HfTa2C3 [P-3m1, No. 164]
functional: PBE
bulk modulus: 296 GPa

B2AlAsSb2(11-20) slab [P3m1, No. 156], 5.7 Å slab
functional: HSE06+D3(BJ)
remark: doubtful: the run may have ended in a false, metastable or unconverged electronic or spin state
work function: 5.4 eV

TiSi3O8 [Immm, No. 71], point defect N_O (site 2 of 3), 1-in-24 replacement
functional: PBEsol
remark: doubtful
largest spin moment on one atom: 0.274 μB

WMo2Si6(001) slab [C222, No. 21], 19.7 Å slab
functional: optB86b-vdW
remark: doubtful: it includes the strain energy of another functional's geometry
surface energy: 2.3 J/m²

molybdenum tetraboride [Immm, No. 71]
functional: PBEsol
density of states within about 0.4 eV of the Fermi level: 0.101 states/eV per atom

Hf2GaSb3 [P-4m2], Pb substituting for Ga, 1 in 4
functional: r2SCAN
substitution energy: 1.2 eV

ordered FeSe0.5Te0.5 [P-6m2, No. 187]
functional: BLYP
remark: doubtful: it includes the strain energy of another functional's geometry
formation energy: 0.2 eV per atom

BiVC2 [P3m1], sheet, 2 layers
functional: PBE+D3(BJ)
density of states within about 0.2 eV of the Fermi level: 0.523 states/eV per atom

ordered Cd0.5Hg0.5S0.5Se0.5(11-20) slab [R3m, No. 160], 6.3 Å slab
functional: PBE+D3
remark: doubtful: it includes the strain energy of another functional's geometry
surface energy: 0.5 J/m²

LiAg2(0001) slab [P-3m1, No. 164], 6.9 Å slab
functional: PBE
work function: 4.2 eV

ordered In0.2Al0.8P0.6As0.4(010) slab [Cm, No. 8], 6.0 Å slab
functional: PBE+D4
ionization energy: 5.5 eV

zinc blende aluminum monophosphide(110) slab, 5.8 Å slab
functional: RPBE+D3
calculated smallest direct gap: 0.628 eV
measured: bulk AlP (zincblende, F-43m): smallest direct gap 3.63 eV (at zone centre, extrapolated to 0 K)

Hg3BiSbS2Cl8 [Cm, No. 8]
functional: LDA
remark: doubtful
electron effective mass: 1.66 electron masses

Nb2WCrN2(110) slab [P4mm, No. 99], 6.5 Å slab
functional: r2SCAN
remark: doubtful
work function: 3.8 eV

YInN2(110) slab [P4/mmm, No. 123], 7.2 Å slab
functional: PBEsol
work function: 3.8 eV

elemental sulfur [P3221, No. 154], point defect Sb_S, 1-in-27 replacement
functional: PBEsol
net spin moment of the cell: 1 μB
largest spin moment on one atom: 0.303 μB

CoCuSi2 [Pmc21, No. 26]
functional: PET-OMat-S (machine-learned potential)
remark: doubtful: it relaxed to a cell whose proportions differ from the given one's by over 8%
bulk modulus: 144 GPa

LaCo2Ge2 [I4/mmm, No. 139]
functional: PBE
formation energy: -0.6 eV per atom

PNbS4(100) slab [I-4, No. 82], 8.4 Å slab
functional: PBEsol
remark: doubtful: the cells may differ in a second way, such as a distortion that only some of them made, so their differences needn't come from the stated change
electron affinity: 5.3 eV

ordered Ga0.4Al0.6 [Immm, No. 71], neutral point defect H_i, 35 atoms/cell
functional: PBEsol
largest shift of a host atom: 0.166 Å

Sn3SiGe4 [Cm], neutral Sn vacancy (site 3 of 3), 32-atom cell
functional: WC
calculated gap between filled and empty levels: 0.000 eV

Li4Mg3Hg [Im-3m]
functional: PBE
bulk modulus: 28 GPa

zinc blende ZnO(110) slab, 6.4 Å slab
functional: SevenNet-l3i5 (machine-learned potential)
surface energy: 0.9 J/m²

ordered SnSe1.25S0.75 [Cm, No. 8], 2D slab, 1L
functional: LDA
calculated smallest direct gap: 0.839 eV